Calculated properties

gas-phase abstraction SiH(N(CH3)2)3 + Cl → Si(N(CH3)2)3 + HCl by r²SCAN-D4//ωB97X-D3(BJ) → ΔH of reaction at 298 K -55.3 kJ/mol
amorphous 1:1:4 indium-gallium-zinc oxide, sample 5, generated by quenching, no defect introduced by r²SCAN ΔSCF (remark: such values missed their lab check; a learned potential made the glass) → change in the average core-level separation Eb(O 1s) − Eb(In 3d) compared with the In2O3 crystal 0.17 eV, shift in the mean binding-energy separation (O 1s minus Ga 2p) with respect to crystalline β-Ga2O3 -0.14 eV, change in the average core-level separation Eb(O 1s) − Eb(Zn 2p) compared with the ZnO crystal -0.27 eV
Cr at the Rh/SiO2 coincidence phase boundary, (111) plane of Rh against the O-terminated (0001) plane of α-quartz SiO2, 1 solute per 0.81 nm², 13:4 surface unit cell match, twist angle 13.9°, SiO2 strain -1.5% and -1.5% by r²SCAN (remark: not checked against measurements; an idealized interface, with no sites tried inside the SiO2; the host has moments that may be an artifact; the fracture surfaces are metastable; the bare oxygen-rich face may have a lower form) → solute free-surface segregation energy, Rh fracture surface vs bulk Rh substitutional site (negative if favourable) -0.39 eV
adsorbate-free β-Si3N4(0001), C atom (bonded to 2 H, N and C; one of 6 alike) of intact adsorbed Ta(NtBu)(NEt2)3, adsorption density 0.67 nm⁻² by r²SCAN on r²SCAN+rVV10 geometries (remark: the surface is metastable, as it has a lower form) → C Bader charge (ground state) 0.38 e, Q_Bader of C (final state, incl. core-hole charge) -0.74 e, core-hole-induced increase in the adsorbate's Bader electron count (overestimates CT) 0.15, spread of the C 1s initial-state shifts across like atoms (highest minus lowest) 1.00 eV